* orthorhombic InS: r2SCAN+rVV10 donor level depth E_C − E_D (hydrogenic model) 20.5 meV, orbit radius of a donor electron in the hydrogenic model 22.5 Å, ε_static (point-charge screening) 15.4
* MgHgZn2S4 (I-42m): r2SCAN donor level depth E_C − E_D (hydrogenic model) 32.9 meV, orbit radius of a donor electron in the hydrogenic model 22.2 Å, ε_static (point-charge screening) 9.9
* ordered Mg0.8Zn0.2Se (R3m, #160): r2SCAN donor level depth E_C − E_D (hydrogenic model) 59.3 meV, orbit radius of a donor electron in the hydrogenic model 16.6 Å, ε_static (point-charge screening) 7.3
* AgCd2GaS4 (I-42m, #121): r2SCAN donor level depth E_C − E_D (hydrogenic model) 29.6 meV, orbit radius of a donor electron in the hydrogenic model 26.6 Å, ε_static (point-charge screening) 9.1
* SrYAgS3 (C2/m, #12): r2SCAN donor level depth E_C − E_D (hydrogenic model) 32.5 meV, orbit radius of a donor electron in the hydrogenic model 13.5 Å, ε_static (point-charge screening) 16.5
* ordered CdTe0.75Se0.25 (Pmm2, #25): r2SCAN+rVV10 donor level depth E_C − E_D (hydrogenic model) 11.4 meV, orbit radius of a donor electron in the hydrogenic model 59.9 Å, ε_static (point-charge screening) 10.5
* Ba2SrIn2O6 (I4/mmm, #139): r2SCAN donor level depth E_C − E_D (hydrogenic model) 16.8 meV, orbit radius of a donor electron in the hydrogenic model 20.5 Å, ε_static (point-charge screening) 20.7
* LiSc(SeO4)2 (I-4, #82): r2SCAN donor level depth E_C − E_D (hydrogenic model) 105.21 meV, orbit radius of a donor electron in the hydrogenic model 4.1 Å, ε_static (point-charge screening) 18.0
* Ba2Sn3O8 (C2/m): r2SCAN donor level depth E_C − E_D (hydrogenic model) 72.2 meV, orbit radius of a donor electron in the hydrogenic model 10.2 Å, ε_static (point-charge screening) 9.9
* Ag2In2Te3Se (C2, #5): r2SCAN+rVV10 donor level depth E_C − E_D (hydrogenic model) 5.9 meV, orbit radius of a donor electron in the hydrogenic model 100.7 Å, ε_static (point-charge screening) 12.1
* Li5AlSi2O8 (C2, #5): r2SCAN donor level depth E_C − E_D (hydrogenic model) 242.6 meV, orbit radius of a donor electron in the hydrogenic model 4.7 Å, ε_static (point-charge screening) 6.9
* LiPbI3 (R-3, #148): r2SCAN+rVV10 donor level depth E_C − E_D (hydrogenic model) 55.2 meV, orbit radius of a donor electron in the hydrogenic model 8.2 Å, ε_static (point-charge screening) 16.3
* AuIn5Te8 (P-42m): r2SCAN+rVV10 donor level depth E_C − E_D (hydrogenic model) 6.7 meV, orbit radius of a donor electron in the hydrogenic model 77.3 Å, ε_static (point-charge screening) 13.9
* ordered InTe0.5Se0.5 (P-6m2, #187): r2SCAN donor level depth E_C − E_D (hydrogenic model) 16.8 meV, orbit radius of a donor electron in the hydrogenic model 42.7 Å, ε_static (point-charge screening) 9.9
* Cu2ZnSiSe2S2 (C2): r2SCAN donor level depth E_C − E_D (hydrogenic model) 29.2 meV, orbit radius of a donor electron in the hydrogenic model 25.4 Å, ε_static (point-charge screening) 9.7
* CaBi4O9 (Cmc2_1, #36): r2SCAN donor level depth E_C − E_D (hydrogenic model) 16.5 meV, orbit radius of a donor electron in the hydrogenic model 14.7 Å, ε_static (point-charge screening) 29.8
* Zn3Se2S (Cc): r2SCAN+rVV10 donor level depth E_C − E_D (hydrogenic model) 26.0 meV, orbit radius of a donor electron in the hydrogenic model 30.5 Å, ε_static (point-charge screening) 9.0
* Cd3O2(SO4) (P-1, #2): r2SCAN donor level depth E_C − E_D (hydrogenic model) 70.0 meV, orbit radius of a donor electron in the hydrogenic model 10.8 Å, ε_static (point-charge screening) 9.9
* CaAl2O4 (P2_1, #4): r2SCAN donor level depth E_C − E_D (hydrogenic model) 128.2 meV, orbit radius of a donor electron in the hydrogenic model 6.9 Å, ε_static (point-charge screening) 8.6
* c-In2O3: r2SCAN donor level depth E_C − E_D (hydrogenic model) 28.8 meV, orbit radius of a donor electron in the hydrogenic model 23.6 Å, ε_static (point-charge screening) 10.5
* ordered Ga0.5Al0.5P (P-4m2, #115): r2SCAN donor level depth E_C − E_D (hydrogenic model) 74.2 meV, orbit radius of a donor electron in the hydrogenic model 9.2 Å, ε_static (point-charge screening) 10.5
* Zn4BeS5 (I-4, #82): r2SCAN donor level depth E_C − E_D (hydrogenic model) 49.2 meV, orbit radius of a donor electron in the hydrogenic model 17.5 Å, ε_static (point-charge screening) 8.4
* Ca2In2S5 (P-3m1, #164): r2SCAN+rVV10 donor level depth E_C − E_D (hydrogenic model) 34.7 meV, orbit radius of a donor electron in the hydrogenic model 19.9 Å, ε_static (point-charge screening) 10.6
* CsGaSe2-mC16 (C2/c): r2SCAN+rVV10 donor level depth E_C − E_D (hydrogenic model) 240.7 meV, orbit radius of a donor electron in the hydrogenic model 4.4 Å, ε_static (point-charge screening) 7.5